{"formula": "hydroxylated α-cristobalite SiO₂(101) with 4.9 single silanols per nm²", "case": "reaction O-Si(OEt)3* + H2O + H2O → O-Si(OH)(OEt)2* + EtOH + H2O (co-reactant's ligand exchange; following O-H* + Si(OEt)4 → O-Si(OEt)3* + EtOH; the grafted Si is bonded to one O of the surface), 1.63 nm² cell", "xc": "transition-state theory on HSE06-D3(BJ)//r2SCAN+rVV10", "remark": "r2SCAN+rVV10 missed its lab check on barriers; a lower path may exist", "log10 of the surface reaction rate constant in s⁻¹, starting from the adsorbed state, at 100 °C": -8.7, "log10 of the surface reaction rate constant in s⁻¹, starting from the adsorbed state, at 200 °C": -4.5, "log10 of the surface reaction rate constant in s⁻¹, starting from the adsorbed state, at 300 °C": -1.7, "log10 of the surface reaction rate constant in s⁻¹, starting from the adsorbed state, at 400 °C": 0.2}